Calculated properties

[DFT (PBEsol)] Cl6MgSn in R-3, #148 (remark: without LO-TO splitting): top optical phonon = 301 cm-1
[OFR2] lead sulfide in P63mc, #186, using the PbSe cell parameters: theoretical smallest direct gap = 0.434 eV; vs experimental value: unstrained PbS (rocksalt, Fm-3m): smallest direct gap = 0.41 eV (300 K)